Calculated properties

1. VY2PO8 [I-4m2, No. 119]: DFT-PBEsol transverse wave speed cT in a polycrystalline solid 3.621 km s⁻¹, elastic Debye temperature θD 520.0 K
2. Ni8PdPtCoFe [Pm, No. 6]: PET-OMat-S (machine-learned potential) transverse wave speed cT in a polycrystalline solid 2.808 km s⁻¹, elastic Debye temperature θD 411.0 K